Simulation summary

Task: estimate the r2SCAN+rVV10 result for 1L-BN on polar 1L-Al2Se3 (α-In2Se3 type) (√7×√7 on √3×√3 cells, rotated by 11°, the polar layer strained to fit, the polar layer's dipole towards BN, which lies on its fourfold side) (remark: not checked against measurements).
Answer: interlayer binding energy 14.01 meV/Å², interlayer spacing between the facing atomic planes 3.520 Å, electrostatic potential step (vacuum above minus below) 1.983 V and electron transfer from the polar layer to BN -4.14 ×10¹² cm⁻²

Q: What does LAK on r2SCAN geometries give for an O atom (bonded to 2 In and 1 Ga; 2.78 Å from the defect) at interstitial H (charge -1; as H on metal; nearest metals Ga at 1.8 Å, In at 1.8 Å, Zn at 2.5 Å, In at 2.8 Å and Ga at 2.8 Å) in amorphous multicomponent oxide with In, Ga and Zn cations in a mole ratio of 4:2:3 (remark: such values missed their lab check; a learned potential made the glass; usually not the lowest form at this charge)?
A: The quadrupole coupling C_Q of ¹⁷O is 4.82 MHz.

Q: What does HSE06 give for the silicon–vacancy complex (Si_Al–V_N) in 2H-AlN (ground-state configuration in each charge state) (remark: not checked against measurements)?
A: The change in formation energy at a hydrostatic volume change of -1.5% (charge -1, Fermi level at the valence band top) is -25 meV, the change in formation energy at a hydrostatic volume change of +1.5% (charge -1, Fermi level at the valence band top) is 13 meV, the change in formation energy at -2% biaxial strain in the (001) plane (charge -1, Fermi level at the valence band top) is -234 meV, the change in formation energy at +2% biaxial strain in the (001) plane (charge -1, Fermi level at the valence band top) is 103 meV, the change in formation energy at -1% strain under uniaxial stress along [100] in the most favourable orientation (charge -1, Fermi level at the valence band top) is -55 meV and the change in formation energy at +1% strain under uniaxial stress along [100] in the most favourable orientation (charge -1, Fermi level at the valence band top) is -19 meV.

Q: What does transition-state theory on r2SCAN-D4//PBE0-D3(BJ) give for the gas-phase reaction Mo(MeCp)(CO)2(NO) + H2 → MoH(CO)2(NO) + MeCpH (remark: not checked against measurements; the saddle lies below the separated products; oxidative addition wasn't searched)?
A: The log10 of the rate per molecule in s⁻¹ under 100 Pa of the co-reactant (200 °C) is -23.3, the log10 of the rate per molecule in s⁻¹ under 100 Pa of the co-reactant (300 °C) is -17.4 and the log10 of the rate per molecule in s⁻¹ under 100 Pa of the co-reactant (400 °C) is -13.3.

Q: What does PBEsol (partly with r2SCAN force constants) give for diamond cubic Si?
A: The highest phonon frequency is 15.2 THz, the direction-averaged slow transverse sound speed is 4.68 km/s, the direction-averaged fast transverse sound speed is 5.24 km/s and the direction-averaged longitudinal sound speed is 8.72 km/s.

Task: estimate the rev-vdW-DF2 result for a single Ir adatom on 4H-SiC(0001), with one H on each top Si atom (remark: the same calculation in r2SCAN+rVV10 missed its lab check on metal adatoms; the adatom is metastable, as it's lower once it enters or rearranges the surface; it has partly or wholly broken a bond of the surface).
Answer: adsorption energy from the free atom (negative if bound) -4.365 eV

Q: What does binary-encounter-Bethe (BEB) theory on Hartree-Fock orbitals with an ωB97M-V threshold give for gaseous SF (name: sulfur monofluoride)?
A: The peak total electron-impact ionization cross section is 4.11 Å².

Task: estimate the LAK on r2SCAN geometries result for the metal with the most spin at an O vacancy holding one H (charge 0; with one electron trapped on metals) in amorphous In-Ga-Zn oxide (In:Ga:Zn = 2:1:3) (remark: not checked against measurements; a learned potential made the glass; the isotropic part lacks core polarization; such forms are almost never the stable ones; most sites may ionize in a larger cell).
Answer: isotropic ¹¹⁵In hyperfine coupling (mean over 4 sites where that is In) 3019 MHz, isotropic ¹¹⁵In hyperfine coupling (lowest of 4 sites where that is In) 1651 MHz, isotropic ¹¹⁵In hyperfine coupling (highest of 4 sites where that is In) 5365 MHz and scatter (1σ) of the isotropic ¹¹⁵In hyperfine coupling (over 4 sites where that is In) 1644 MHz

Task: estimate the DD-PBE0 + transition-state theory with r2SCAN prefactors result for an O vacancy holding two H in amorphous In-Zn oxide (In:Zn = 1:2) (mean over sites) (remark: a learned potential made the glass; not checked against measurements).
Answer: log10 of the lowest-barrier hop's rate per second (charge 0, H moves among the metals, at 100 °C) 5.9, log10 of the lowest-barrier hop's rate per second (charge 0, H moves among the metals, at 250 °C) 8.0 and log10 of the lowest-barrier hop's rate per second (charge 0, H moves among the metals, at 400 °C) 9.2

Q: What does ωB97M-V//ωB97X-D3(BJ) give for neutral loss of AsH3 on electron ionization of gaseous GaCl2(AsH3) (products: GaCl2⁺ + AsH3 + 2 e⁻) (remark: not checked against measurements)?
A: The thermochemical threshold energy at 0 K is 8.44 eV.

Q: What does r2SCAN on r2SCAN+rVV10 geometries give for a C atom (in CO; bonded to O, and to Ru of the surface) of reacted Cr(CO)6 (split into C5CrO5 (on Ru) and CO (on Ru)) on Ru(0001), with a quarter layer of O in hcp hollows (2×2) (coverage 0.99 per nm²) (remark: other products may be lower)?
A: The Bader charge of C (ground state) is 0.92 e, the Bader charge of C (with the core hole, counting its charge) is 0.26 e and the adsorbate's gain of Bader electrons with the core hole (which overstates the charge transfer) is 1.10.

Q: What does TASK on r2SCAN geometries give for Si3Ge (P-4m2) with Te on 12.5% of the Ge sites (1.5×10²¹ cm⁻³) (ordered alloy, periodic array of neutral dopants, at the undoped r2SCAN lattice, no spin-orbit coupling) (remark: the same calculation in HSE06 missed its lab check)?
A: The calculated change in the band gap (undoped host with as many electrons in jellium) is -0.074 eV.